DFT results

Calculations on AgBiF4 [P4/mmm] with PET-MAD-S 1.6 (machine-learned potential) yield an elastic constant C44 of 19.47 GPa, a Poisson's ratio (Hill average) of 0.335, a longitudinal speed of sound in a polycrystal of 4.111 km/s, a transverse speed of sound in a polycrystal of 2.046 km/s and an elastic Debye temperature of 276.1 K.

With SevenNet-0 (machine-learned potential), we obtain for Y3Ir2In4 [P-6] an elastic constant C44 of 21.89 GPa and a Poisson's ratio (Hill average) of 0.414.

Calculations on AgCuSn [F-43m, cubic] with DFT-PBEsol yield an elastic constant C44 of 24.79 GPa, a Poisson's ratio (Hill average) of 0.384, a longitudinal speed of sound in a polycrystal of 3.811 km/s, a transverse speed of sound in a polycrystal of 1.656 km/s and an elastic Debye temperature of 209.8 K.

With PET-OMAD-S (machine-learned potential), we obtain for WMo2Al [P42/mmc, tetragonal] an elastic constant C44 of 110.1 GPa, a Poisson's ratio (Hill average) of 0.262, a longitudinal speed of sound in a polycrystal of 6.085 km/s, a transverse speed of sound in a polycrystal of 3.458 km/s and an elastic Debye temperature of 464.2 K.

With PET-OMat-S (machine-learned potential), we obtain for Nb2MoGe2 [P4/mbm] an elastic constant C44 of 108.9 GPa, a highest zone-centre vibration of the computed cell of 283.3 cm⁻¹, a Poisson's ratio (Hill average) of 0.290, a longitudinal speed of sound in a polycrystal of 5.893 km/s, a transverse speed of sound in a polycrystal of 3.203 km/s and an elastic Debye temperature of 417.7 K.

Calculations on BeCdSn2As4 [I-4] with PET-OMat-S+D3(BJ) (machine-learned potential) yield an elastic constant C44 of 37.21 GPa, a Poisson's ratio (Hill average) of 0.296, a longitudinal speed of sound in a polycrystal of 4.195 km/s, a transverse speed of sound in a polycrystal of 2.256 km/s and an elastic Debye temperature of 256.8 K.

Calculations on Nb3Zr3GeSi2 [P-62m, hexagonal] with PET-MAD-S 1.6 (machine-learned potential) yield an elastic constant C44 of 78.48 GPa, a highest zone-centre vibration of the computed cell of 381.3 cm⁻¹, a Poisson's ratio (Hill average) of 0.291, a longitudinal speed of sound in a polycrystal of 5.776 km/s, a transverse speed of sound in a polycrystal of 3.134 km/s and an elastic Debye temperature of 395.0 K.

Calculations on Sr3NiAl3Ge2 [P-62m] with MACE-MPA-0 (machine-learned potential) yield an elastic constant C44 of 46.33 GPa and a Poisson's ratio (Hill average) of 0.253.

Calculations on Ti3RhPt2 [P4/mmm, tetragonal] with PET-OMAD-S (machine-learned potential) yield an elastic constant C44 of 73.80 GPa, a Poisson's ratio (Hill average) of 0.347, a longitudinal speed of sound in a polycrystal of 4.822 km/s, a transverse speed of sound in a polycrystal of 2.331 km/s and an elastic Debye temperature of 317.7 K.

With DFT-PBEsol, we obtain for AlSiO3 [P-31m] an elastic constant C44 of 58.95 GPa, a Poisson's ratio (Hill average) of 0.261, a longitudinal speed of sound in a polycrystal of 9.328 km/s, a transverse speed of sound in a polycrystal of 5.303 km/s and an elastic Debye temperature of 793.7 K.

Calculations on RhGaO4 [I41md] with SevenNet-l3i5 (machine-learned potential) yield an elastic constant C44 of 68.75 GPa, a Poisson's ratio (Hill average) of 0.349, a longitudinal speed of sound in a polycrystal of 6.742 km/s, a transverse speed of sound in a polycrystal of 3.244 km/s and an elastic Debye temperature of 494.1 K.

With PET-OMAD-S (machine-learned potential), we obtain for Sr5Ca [P-62m, hexagonal] an elastic constant C44 of 6.24 GPa, a Poisson's ratio (Hill average) of 0.280, a longitudinal speed of sound in a polycrystal of 2.828 km/s, a transverse speed of sound in a polycrystal of 1.563 km/s and an elastic Debye temperature of 140.7 K.